v2-sregTM run on Zr2CoAs2 in P63/mmc finished: density of states within about 0.2 eV of the Fermi level = 0.356 states/eV per atom, largest spin moment on one atom = 0.704 μB
SCAN run on Ta₂CrMn in #225 finished: density of states within about 0.2 eV of the Fermi level = 0.795 states/eV per atom, mean Fermi velocity = 4.066 10⁵ m/s
HSE06 hybrid DFT run on HfMoWN₃ in #44 finished: density of states within about 0.2 eV of the Fermi level = 0.380 states/eV per atom
AM05 run on Pt₂Si₃ in #194, +1% uniaxial strain along [11-20] finished: density of states within about 0.2 eV of the Fermi level = 0.293 states/eV per atom